## Cs2IrCl2Br4 [I4/mmm]
DFT-HSE06 results
net spin moment: 0.1 Bohr magnetons per atom

## Na2FeBr4 [Cmmm], spins 120° spiral
BLYP results
net spin moment: 0.0 Bohr magnetons per atom

## HgFe [P4/mmm]
WC results
remark: not the ground state
net spin moment: 0.0 Bohr magnetons per atom

## USbBi [P4/nmm], +3.6% biaxial strain in the (001) plane, other dimensions held
LDA+SOC results
net spin moment: 0.0 Bohr magnetons per atom

## MoTlOCl4 [C2]
r2SCAN50 results
net spin moment: 0.1 Bohr magnetons per atom

## AgInVF6 [F-43m]
DFT (LDA) results
net spin moment: 0.1 Bohr magnetons per atom

## RaCr2Bi2 [I4/mmm], +1% biaxial strain in the (110) plane
EV93 results
net spin moment: 0.0 Bohr magnetons per atom

## LiY2RuO6 [P21/c], on the lattice of LiLa2RuO6
DFT-HSE06 results
net spin moment: 0.3 Bohr magnetons per atom

## In2VF6 [C2/m], spins ferromagnetic
DFT-PBEsol results
net spin moment: 0.1 Bohr magnetons per atom

## MnIrO4 [Pmc21]
DFT (LDA) results
net spin moment: 0.4 Bohr magnetons per atom

## Mn2Mo3Pt2Ni3 [P4/mmm], -1% biaxial strain in the (110) plane
DFT-r2SCAN results
remark: doubtful
net spin moment: 0.9 Bohr magnetons per atom

## Co2NiCu [P4mm]
DFT (LDA) results
net spin moment: 0.9 Bohr magnetons per atom